Calculated properties

At the r2SCAN on HSE06 geometries level, Nb on Hf's site next to interstitial H in monoclinic HfO2 (space group P21/c) (charge +1, spin 1/2, about C1 symmetry, nucleus: Hf with 7 O at 2.04 to 2.24 Å, 3.41 Å from the atom with the most spin) (remark: hardly checked against measurements for such a metal; the isotropic part lacks core polarization) shows an isotropic ¹⁷⁷Hf hyperfine coupling a of 8.14 MHz and an axial ¹⁷⁷Hf hyperfine coupling b (A∥ = a + 2b) of 0.19 MHz.